Computed values

PBEsol on HSE06 geometries gives substitutional Be on the Al site complexed with substitutional Ti on the Al site in wurtzite AlN (P6_3mc) (charge +1, spin 1/2, about Cs symmetry, nucleus: N with 3 Al at 1.89 Å, with the most spin) an isotropic ¹⁴N hyperfine coupling a of 15.2 MHz, an axial ¹⁴N hyperfine coupling b (A∥ = a + 2b) of 28.0 MHz, a quadrupole coupling eQVzz/h of ¹⁴N of 4.64 MHz and a net spin on the atom (in its Voronoi cell) of 0.610 electrons.